DFT results

GAM gives Ba3MoWO9 (barium molybdenum tungsten oxide) (R3c) (remark: doubtful: it includes the strain energy of another functional's geometry) an energy of mixing ΔE_mix (reference states: Ba3W2O9 and Ba3Mo2O9, both in space group R-3c) of -1.381 meV per atom.